First-principles data

trigonal GeBi3SbS7 [P3m1, #156]
functional: vdW-DF-cx
remark: doubtful: it includes the strain energy of another functional's geometry
formation enthalpy: -0.48 eV/atom

rhombohedral ordered Cd0.5Zn0.5Te [R3m, #160]
functional: DFT-PBE
remark: doubtful: it includes the strain energy of another functional's geometry
formation enthalpy: -0.42 eV/atom